Calculated properties

α-cristobalite SiO2(101) with 4.9 NH2 per nm², reaction N-H* + SiH2(NEt2)2 → N-SiH2(NEt2)* + HNEt2 (first ligand exchange), 1.63 nm² cell | HSE06-D3(BJ)//r2SCAN+rVV10 (remark: r2SCAN+rVV10 missed its lab check on barriers; the surface is metastable, as it has a lower form) | activation barrier (from the adsorbed state): 1.43 eV | transition-state energy (relative to the separated reactants): 0.47 eV | reverse barrier (from an intermediate): 1.51 eV | overall barrier (largest rise from any state to a later one, desorption included): 1.43 eV
GaSb(110) at zero adsorbate coverage, etch step (*Sb)2(*SbF)GaF → the surface without it + GaF(g) (GaF leaving; once the site has reacted with 1 F2), 1.58 nm² cell | RPBE//r2SCAN+rVV10 (remark: not checked against measurements; it's only for a move to another site; the saddle may be that of another motion) | activation barrier: 1.36 eV | reverse barrier (from the adsorbed products): 0.87 eV | overall barrier (largest rise from any state to a later one, desorption included): 1.36 eV
clean Si(111)-(2×2) with adatoms, reaction Al(CH3)3(g) → Al(CH3)2* + CH3* (dissociative adsorption; Al(CH3)2 goes to the Si rest atom and CH3 to the Si adatom) at an adatom and the nearest rest atom (bare Si and bare Si), 1.54 nm² cell | rev-vdW-DF2//r2SCAN+rVV10 (remark: r2SCAN+rVV10 missed its lab check on barriers) | activation barrier (from the adsorbed state): 0.23 eV | transition-state energy (relative to the separated reactants): -0.84 eV | reverse barrier: 1.26 eV
β-Si3N4(0001) with respective NH2 and NH surface densities of 6.0 and 6.0 nm⁻², reaction N-H* + Si3H8 → N-SiH2(SiH3)* + SiH4 (first ligand exchange), 1.50 nm² cell | rev-vdW-DF2//r2SCAN+rVV10 (remark: r2SCAN+rVV10 missed its lab check on barriers; a higher saddle may lie on the way; the saddle covers only part of the step) | activation barrier (from the adsorbed state): 1.15 eV | transition-state energy (relative to the separated reactants): 0.72 eV | reverse barrier (from the adsorbed products): 1.53 eV | overall barrier (largest rise from any state to a later one, desorption included): 1.15 eV
H/Ge(110) at a coverage of one H on every top-layer Ge atom, etch step (*Ge)(*GeH)2Ge(CH3) + HCl(g) → (*Ge)(*GeH)GeCl(CH3) + *GeH2 (HCl breaking the Ge-Ge chain bond), 1.36 nm² cell | RPBE//r2SCAN+rVV10 (remark: r2SCAN+rVV10 missed its lab check on barriers; a lower path may exist) | activation barrier (from the adsorbed state): 1.96 eV | transition-state energy (relative to the separated reactants): 2.03 eV | reverse barrier: 0.37 eV | overall barrier (largest rise from any state to a later one): 2.03 eV
m-HfO2(-111) fluorinated to 18.3 F per nm², ligand transfer F* + SnCl2 → Cl* + SnFCl, which hands Cl to a top Hf atom (originally bonded to 5 F and 3 O), 1.31 nm² cell | RPBE//r2SCAN+rVV10 (remark: r2SCAN+rVV10 missed its lab check on barriers; a lower path may exist; the barrier may be largely the molecule's release from another site; the products lie above the transition state; the saddle covers only part of the step; the starting site has a lower form; the surface is metastable, as it has a lower form) | activation barrier (from the adsorbed state): 0.75 eV | transition-state energy (relative to the separated reactants): 0.98 eV
bare hexagonal La2O3(0001), etch step *La + *OH + HF(g) → *La-F + H2O(g) (HF turning OH into H2O; once the site has reacted with 1 HF), 1.20 nm² cell | RPBE//r2SCAN+rVV10 (remark: not checked against measurements; a barrierless path may exist; a higher saddle may lie on the way; no saddle was found) | activation barrier (from the start of the path): 0.39 eV
bare monoclinic ZrO2(-111), reaction SiH2Cl2 → SiH2Cl* + Cl* (dissociative adsorption), 1.33 nm² cell | r2SCAN+rVV10 (remark: this method missed its lab check on barriers; a lower path may exist; no saddle was found; the barrier from the intact adsorbed state is unknown) | activation barrier (from the start of the path): 0.00 eV
InP(110) at zero adsorbate coverage, etch step *PH2 + *PH → *P + PH3(g) (PH3 forming from PH2 and a neighbouring PH; once the site has reacted with 3 HBr), 1.47 nm² cell | RPBE//r2SCAN+rVV10 (remark: not checked against measurements; a higher saddle may lie on the way; the initial surface may have a lower form; the reference surface relaxed to a lower form; the saddle covers only a later part of the step) | activation barrier: 0.88 eV
0.5 ML O/W(110) in the (2×1) phase with O in threefold hollows, reaction SiH3(NiPr2) → SiH3* + NiPr2* (dissociative adsorption), 1.13 nm² cell | rev-vdW-DF2//r2SCAN+rVV10 (remark: r2SCAN+rVV10 missed its lab check on barriers; a barrierless path may exist) | activation barrier (from the adsorbed state): 1.60 eV | transition-state energy (relative to the separated reactants): 0.62 eV | reverse barrier: 0.72 eV | overall barrier (largest rise from any state to a later one): 1.60 eV
α-AlF3(01-12) at its fivefold site, ligand transfer F* + BCl3 → Cl* + BFCl2, which hands Cl to a top Al atom (originally bonded to 5 F; already with 1 Cl in place of as many F), 1.92 nm² cell | RPBE//r2SCAN+rVV10 (remark: r2SCAN+rVV10 missed its lab check on barriers; no saddle was found; other bonds change too; the ligand ends on another atom) | activation barrier (from the adsorbed state): -0.63 eV
OH- and H-covered (10-10) face of AlN (one OH on each topmost aluminum, one H on each topmost nitrogen), etch step *Al + *OH + HCl(g) + H2O(g) → *Al-Cl + H2O(g) + H2O(g) (HCl turning OH into H2O, with H2O as the proton's relay), 0.93 nm² cell | rev-vdW-DF2//r2SCAN+rVV10 (remark: not checked against measurements; a higher saddle may lie on the way; the saddle covers only a later part of the step; the surface is metastable, as it has a lower form) | activation barrier (from an intermediate): 0.66 eV | transition-state energy (relative to the separated reactants): -0.60 eV | overall barrier (largest rise from any state to a later one, desorption included): 1.09 eV
Si28B24N54C8H10 model of amorphous SiBCN with 8 at.% hydrogen, reaction Si-C + CH3OH → Si-OCH3 + H-C of one molecule with one Si-C bond, at one 1.9 Å bond picked as typical, with the attacked Si bonded to 3 N and 1 C, and the leaving C to 2 B and 2 Si at angles of 99°, 107° and 119° to the bond | rev-vdW-DF2 on r2SCAN+rVV10 geometries (remark: barely checked against measurements; the glass is a bond-switching model; other bonds change too; this glass's gap and easiest reactions may be those of defects; probably about 0.2 eV too low, to judge by coupled cluster on molecules; the highest of 2 saddles; includes the molecule's move from another atom, where it may react more easily) | activation barrier (from the molecule's lowest state beside the bond): 6.98 eV
otherwise H-passivated Ge(111) surface, reaction Br* + H* → HBr(g) (recombinative desorption) at two neighbouring top atoms (Ge-Br and Sn-H), 1.25 nm² cell | r2SCAN+rVV10 (remark: this method missed its lab check on barriers; no saddle was found) | activation barrier: 2.16 eV
clean In2O3(111) slab with the bixbyite structure, ligand transfer O* + MoF6 → O-MoF5* + F*, which hands F to a top In atom (originally bonded to 5 O), 1.78 nm² cell | HSE06-D3(BJ)//r2SCAN+rVV10 (remark: not checked against measurements; a higher saddle may lie on the way; the ligand ends on another atom) | activation barrier (from the adsorbed state): 0.19 eV | transition-state energy (relative to the separated reactants): -1.65 eV | reverse barrier: 0.45 eV | overall barrier (largest rise from any state to a later one): 0.19 eV
otherwise uncovered (110) surface of InSb, reaction CH3* + H* → CH4(g) (recombinative desorption) at two top atoms that face each other across a trough (In-CH3 and Sb-H), 1.80 nm² cell | HSE06-D3(BJ)//r2SCAN+rVV10 (remark: r2SCAN+rVV10 missed its lab check on barriers) | activation barrier: 0.92 eV | reverse barrier (from the adsorbed products): 2.17 eV
non-crystalline MgAl2O4, reaction Mg-O + HF → Mg-F + H-O of one molecule with one Mg-O bond, at one 2.01 Å bond picked for a low transition state, with the attacked Mg bonded to 5 O, and the leaving O to 2 Al and 1 Mg at angles of 98° and 151° to the bond | rev-vdW-DF2 on r2SCAN+rVV10 geometries (remark: barely checked against measurements; a learned potential made the glass; other bonds change too; probably about 0.2 eV too low, to judge by coupled cluster on molecules; the search is unsure in glasses with a metal; includes the molecule's move from another atom, where it may react more easily; the attacked bond doesn't fully break) | activation barrier (from the molecule's lowest state beside the bond): 0.12 eV
non-crystalline SnO2, reaction Sn-O + H2O → Sn-OH + H-O of one molecule with one Sn-O bond, at one 2.04 Å bond picked as typical, with the attacked Sn bonded to 7 O, and the leaving O to 3 Sn at angles of 109° and 133° to the bond | PBE0-D3(BJ) on r2SCAN+rVV10 geometries (remark: barely checked against measurements; a learned potential made the glass; other bonds change too; probably about 0.2 eV too low, to judge by coupled cluster on molecules; the search is unsure in glasses with a metal; includes the molecule's move from another atom, where it may react more easily) | activation barrier (from the molecule's lowest state beside the bond): 1.76 eV
SiO2 glass with six Si atoms per OH group (represented by Si36O75H6), reaction Si-OH + HBr → Si-Br + H2O of one molecule with one Si-OH bond, at the bond with the lowest transition state found | PBE0-D3(BJ) on r2SCAN+rVV10 geometries (remark: barely checked against measurements; the glass is a bond-switching model; probably about 0.2 eV too low, to judge by coupled cluster on molecules) | activation barrier (from the molecule's lowest state beside the bond): 0.74 eV
hydroxylated TiO2 (anatase) (001), 4.7 terminal OH/nm^2, reaction O-H* + Sn(NMe2)4 → O-Sn(NMe2)3* + HNMe2 (first ligand exchange), 1.28 nm² cell | ωB97M-V//r2SCAN+rVV10 (remark: r2SCAN+rVV10 missed its lab check on barriers; a barrierless path may exist; a higher saddle may lie on the way; the saddle covers only a later part of the step) | activation barrier (from the start of the path): 0.16 eV | transition-state energy (relative to the separated reactants): -1.47 eV
clean InAs(001)-(2×4)β2, reaction SiH4(g) → SiH3* + H* (dissociative adsorption) at the two atoms of one dimer (bare As and bare As), the dimer is a top one, 2.96 nm² cell | HSE06-D3(BJ)//r2SCAN+rVV10 (remark: r2SCAN+rVV10 missed its lab check on barriers) | activation barrier (from the adsorbed state): 1.80 eV | transition-state energy (relative to the separated reactants): 1.37 eV | reverse barrier: 1.34 eV | overall barrier (largest rise from any state to a later one): 1.80 eV
non-crystalline Na2Si2O5, reaction Na-O + H2 → Na-H + H-O of one molecule with one Na-O bond, at one 2.41 Å bond picked for a low transition state, with the attacked Na bonded to 4 O, and the leaving O to 1 Si and 4 Na at angles of 76°, 89°, 112° and 137° to the bond | PBE0-D3(BJ) on r2SCAN+rVV10 geometries (remark: barely checked against measurements; a learned potential made the glass; other bonds change too; probably about 0.2 eV too low, to judge by coupled cluster on molecules; the search is unsure in glasses with a metal; includes the molecule's move from another atom, where it may react more easily) | activation barrier (from the molecule's lowest state beside the bond): 1.24 eV
InF3(01-12), ligand transfer F* + Ga(CH3)3 → CH3* + GaF(CH3)2, which hands CH3 to a top In atom (originally bonded to 6 F), 1.17 nm² cell | HSE06-D3(BJ)//r2SCAN+rVV10 (remark: r2SCAN+rVV10 missed its lab check on barriers; a higher saddle may lie on the way; a ligand has nearly transferred in the adsorbed state; the barrier may be largely the molecule's release from another site; the saddle may be that of another motion) | activation barrier (from the adsorbed state): 0.77 eV
silicon-rich a-SiN:H ([H] = 13 at.%, cell composition Si52N56H16), reaction Si-Si + H2 → Si-H + H-Si of one molecule with one Si-Si bond, at the bond with the lowest transition state found | rev-vdW-DF2 on r2SCAN+rVV10 geometries (remark: barely checked against measurements; the glass is a bond-switching model; probably about 0.2 eV too low, to judge by coupled cluster on molecules) | activation barrier (from the molecule's lowest state beside the bond): 1.58 eV
otherwise H-passivated 4H-SiC (11-20) surface, reaction CH3* + H* → CH2* + H2(g) (elimination from an adsorbed fragment; the group's H leaves with the other site's H) at two bonded surface atoms (Si-CH3 and C-H), 1.07 nm² cell | r2SCAN+rVV10 (remark: not checked against measurements) | activation barrier: 4.44 eV
(111)A-oriented GaAs with a clean 2×2 surface, reaction Si2H6(g) → SiH3* + SiH3* (dissociative adsorption; SiH3 goes to the Ga atom and SiH3 to the As atom) at two bonded surface atoms (bare Ga and bare As), 1.66 nm² cell | r2SCAN+rVV10 (remark: this method missed its lab check on barriers) | activation barrier (from the adsorbed state): 1.65 eV | transition-state energy (relative to the separated reactants): 1.26 eV | reverse barrier: 1.58 eV | overall barrier (largest rise from any state to a later one): 1.65 eV
otherwise uncovered (10-10) surface of InN, reaction Ga(CH3)3(g) + NH2* → NH(Ga(CH3)2)* + CH4(g) (exchange with a surface group; the two bonds swap partners) at a surface In atom, a neighbouring N bears H, 1.61 nm² cell | RPBE//r2SCAN+rVV10 (remark: not checked against measurements; a barrierless path may exist; a higher saddle may lie on the way; a lower path may exist; the surface rearranged as it relaxed) | activation barrier (from the adsorbed state): 1.81 eV | transition-state energy (relative to the separated reactants): 1.35 eV | reverse barrier (from the adsorbed products): 1.50 eV
amorphous HfAl2O5, reaction Hf-O + H2 → Hf-H + H-O of one molecule with one Hf-O bond, at one 2 Å bond picked as typical, with the attacked Hf bonded to 7 O, and the leaving O to 1 Al and 2 Hf at angles of 103° and 121° to the bond | PBE0-D3(BJ) on r2SCAN+rVV10 geometries (remark: barely checked against measurements; a learned potential made the glass; probably about 0.2 eV too low, to judge by coupled cluster on molecules; the search is unsure in glasses with a metal; includes the molecule's move from another atom, where it may react more easily; the attacked bond doesn't fully break) | activation barrier (from the molecule's lowest state beside the bond): 1.44 eV
clean palladium (111) surface, reaction WF6 → WF5* + F* (dissociative adsorption), 1.05 nm² cell | rev-vdW-DF2//r2SCAN+rVV10 (remark: r2SCAN+rVV10 missed its lab check on barriers; its electronic state is in doubt) | activation barrier (from the adsorbed state): 1.35 eV | transition-state energy (relative to the separated reactants): 1.05 eV | reverse barrier: 0.32 eV | overall barrier (largest rise from any state to a later one): 1.35 eV
Ta(110) with a terrace Cl coverage of 0.8 nm⁻², etch step *Ta + *Cl → TaCl(g) (the Ta is an adatom, and takes Cl from the terrace), 1.23 nm² cell | rev-vdW-DF2//r2SCAN+rVV10 (remark: not checked against measurements; a higher saddle may lie on the way; its electronic state is in doubt) | activation barrier: 0.69 eV
clean a-Al2O3, ligand transfer O* + COF2 → O-COF* + F*, which hands F to a top Al atom (originally bonded to 3 O), 1.11 nm² cell | HSE06-D3(BJ)//r2SCAN+rVV10 (remark: not checked against measurements; a higher saddle may lie on the way; one patch of a glass that a learned potential made; the saddle covers only a later part of the step) | activation barrier (from the adsorbed state): 0.42 eV | transition-state energy (relative to the separated reactants): -0.99 eV
bare surface of amorphous InGaZnO4, reaction AlMe2(OiPr) → AlMe(OiPr)* + Me* (dissociative adsorption), 1.16 nm² cell | HSE06-D3(BJ)//r2SCAN+rVV10 (remark: r2SCAN+rVV10 missed its lab check on barriers; a lower path may exist; one patch of a glass that a learned potential made) | activation barrier (from the adsorbed state): 0.42 eV | transition-state energy (relative to the separated reactants): -2.99 eV | reverse barrier: 0.12 eV